Simulation summary

[GGA-PBE] BaSrRu2O6 [Imm2, no. 44], +1% biaxial strain in the (001) plane: unit-cell parameter a = 5.719 Å, unit-cell parameter b = 8.077 Å, c-axis lattice parameter = 5.657 Å, calculated density = 6.648 g cm⁻³, mean NN distance = 2.138 Å, shortest Ba–neighbor distance in the first coordination shell = 2.652 Å
[BLYP] HfGeSi2O8 [I-4m2, no. 119]: calculated bandgap energy = 1.03 eV
[GGA-PBE] TiHfCN [P4/mmm, no. 123]: lowest zone-center optical phonon frequency (negative if imaginary) = 218.8 cm-1
[GGA-PBE] GeSc2S4 [I-4m2, no. 119]: direction-averaged hole mass m_h (harmonic mean) = 0.228 mₑ